With r2SCAN, we obtain for the As_{Ga}–Cu_{Ga} pair in zinc-blende gallium monoarsenide (charge 0, atom: As with 4 As at 2.49 to 2.50 Å, part of the defect) a ground-state Bader charge of As of 0.07 e and a Bader charge difference Δq of As (defective minus pristine crystal) of 0.74 e.